Simulation summary

formula, space group, theory, result, experimental value
Li7Pb2, P-3m1, DFT-r2SCAN, density 4.63 g/cm³; energy above competing phases -7 meV/atom; cohesive energy 2.23 eV/atom; states at Fermi level 0.22 per eV per atom, "Li7Pb2 (hexagonal, P321): density = 4.53 g/cm³ (helium displacement densitometer)"
La2PCl, R-3m, r²SCAN+rVV10, density 5.36 g/cm³; cohesive energy 5.34 eV/atom; states at Fermi level 0.456 per eV per atom, -
LiNi3Sn2, P6/mmm, DFT-r2SCAN, density 7.13 g/cm³; energy above competing phases 104 meV/atom; cohesive energy 3.82 eV/atom; states at Fermi level 0.39 per eV per atom, -
Ga3Si5P2, R3m, DFT-r2SCAN, density 3.33 g/cm³; cohesive energy 4.01 eV/atom; states at Fermi level 0.174 per eV per atom, -
Li2BaSi, Pmmn, DFT-r2SCAN, density 3.01 g/cm³; cohesive energy 2.81 eV/atom; states at Fermi level 0.079 per eV per atom, density = 2.95 g/cm³ (experimental)
Ca2CoGa4Ge2, I4/mmm, DFT-r2SCAN, density 5.49 g/cm³; energy above competing phases 36 meV/atom; cohesive energy 3.56 eV/atom; states at Fermi level 0.23 per eV per atom, -
HoAgSiO4, Pnma, DFT-r2SCAN, density 6.44 g/cm³, -
CuAl, P213, DFT-r2SCAN, density 5.64 g/cm³; cohesive energy 3.91 eV/atom; states at Fermi level 0.244 per eV per atom, "CuAl (η, C2/m): density = 5.31 g/cm³"
ZnSi2As2, I41/amd, DFT-r2SCAN, density 4.24 g/cm³; energy above competing phases 48 meV/atom; cohesive energy 3.49 eV/atom; states at Fermi level 0.01 per eV per atom, -
Cs2Sn2O3, R-3m, r²SCAN+rVV10, density 5.16 g/cm³; energy above competing phases 16 meV/atom; cohesive energy 4.05 eV/atom, "Cs2Sn2O3 (orthorhombic, Pnma): density = 4.84 g/cm³"
PbP2O6, C2, DFT-r2SCAN, density 4.24 g/cm³; energy above competing phases 40 meV/atom; cohesive energy 5.11 eV/atom, PbP2O6 (amorphous): density = 5 g/cm³ (melt-quenched glass)
ScGa2AsO6, P-3, r²SCAN+D4, density 4.97 g/cm³; energy above competing phases 61 meV/atom, -
GeICl, Pmmn, rev-vdW-DF2, density 4.18 g/cm³, -
NaMg2Se2Cl, Cmc21, DFT-r2SCAN, density 2.68 g/cm³; cohesive energy 3.39 eV/atom, -
ZnSb2, Pna21, r²SCAN+rVV10, density 5.58 g/cm³; energy above competing phases 11 meV/atom; cohesive energy 2.47 eV/atom, -
Rb5Bi4, C2/m, r²SCAN+rVV10, density 5.07 g/cm³; energy above competing phases 0 meV/atom; cohesive energy 2.08 eV/atom; states at Fermi level 0.24 per eV per atom, -
NaHg, I4/mmm, DFT-PBEsol, density 7.50 g/cm³; states at Fermi level 0.43 per eV per atom, -
La(HCO2)3, R3m, r²SCAN+rVV10, density 3.33 g/cm³; energy above competing phases 112 meV/atom; cohesive energy 5.55 eV/atom, -
Ni3TlSnSe2, R-3m, DFT-r2SCAN, density 8.76 g/cm³; energy above competing phases 94 meV/atom; cohesive energy 3.73 eV/atom; states at Fermi level 0.61 per eV per atom, -
Cu2SiTe2S, Cc, r²SCAN+rVV10, density 5.41 g/cm³; cohesive energy 3.75 eV/atom, -
Rb3NaPb4O6, R3, DFT-r2SCAN, density 6.29 g/cm³; energy above competing phases 26 meV/atom; cohesive energy 3.63 eV/atom, -
NbS2Cl2, P-1, r²SCAN+D4, density 3.38 g/cm³; energy above competing phases -48 meV/atom, "NbS2Cl2 (monoclinic, C2/m): density = 3.45 g/cm³ (X-ray density)"
BaYb2SiO5, I4/mcm, DFT-r2SCAN, density 8.05 g/cm³; energy above competing phases 107 meV/atom; cohesive energy 5.93 eV/atom, -
GeMoAsTe2, P-3m1, rev-vdW-DF2, density 6.61 g/cm³; energy above competing phases 72 meV/atom, -
Zn3In2O6, R3m, DFT-r2SCAN, density 6.19 g/cm³; energy above competing phases 84 meV/atom; cohesive energy 4.04 eV/atom, -
RbBrCl2, Pnma, r²SCAN+rVV10, density 3.26 g/cm³; cohesive energy 2.53 eV/atom, -
KNi2AlO6, P-31m, DFT-PBEsol, density 3.58 g/cm³, -
CsLi2Cl3, I4/mmm, r²SCAN+rVV10, density 2.98 g/cm³; energy above competing phases 4 meV/atom; cohesive energy 3.52 eV/atom, -
rock-salt CoO, Fm-3m, r²SCAN+U, density 6.43 g/cm³; energy above competing phases -86 meV/atom, "density = 6.45 g/cm³ (cubic, 298 K)"
LiCdAs, P4/nmm, DFT-r2SCAN, density 5.13 g/cm³; energy above competing phases 143 meV/atom; cohesive energy 2.29 eV/atom, -
infinite-layer SrFeO2, P4/mmm, DFT-r2SCAN, density 5.31 g/cm³; energy above competing phases 71 meV/atom; cohesive energy 5.28 eV/atom, -
BiCl3, P-3, r²SCAN+rVV10, density 4.95 g/cm³; energy above competing phases -492 meV/atom; cohesive energy 2.84 eV/atom, "BiCl3 (Pna21): cohesive energy = 951.2 kJ/mol (298 K, enthalpy of atomisation at 298.15 K); BiCl3 (phase not stated): density = 4.75 g/cm³ (298 K)"